We ran r²SCAN on BaMg3S4 in Pm-3m (remark: doubtful: it includes the strain energy of another functional's geometry) and found that its energy relative to the composition-weighted average of MgS and BaS in their Fm-3m forms is 382.7 meV/atom.